Computed values

| Crystal | Space group | Case | Method | Remark | Isotropic ⁹¹Zr hyperfine coupling a [MHz] |
|---|---|---|---|---|---|
| ordered Hf0.5Zr0.5O2 | Pc | copper-on-hafnium substitution (Cu_Hf), polar orthorhombic phase, Hf and Zr in alternate (001) planes, charge -1, spin 1, about C1 symmetry, nucleus: Zr with 7 O at 2.04 to 2.28 Å, 3.5 Å from the atom with the most spin | r²SCAN on HSE06 geometries | hardly checked against measurements for such a metal; the isotropic part is numerically unsure by about 3 MHz; the isotropic part lacks core polarization; in a test radical the isotropic part was over 25% off the all-electron value | -3.94 |
| m-ZrO2 | - | nitrogen interstitial (N_i), charge 0, spin 1/2, about C1 symmetry, nucleus: Zr with 7 O at 2.10 to 2.32 Å and 1 N at 2.20 Å, 2.2 Å from the atom with the most spin | PBEsol on HSE06 geometries | this charge is never the stable one; the isotropic part is numerically unsure by about 3 MHz; the isotropic part lacks core polarization | 4.75 |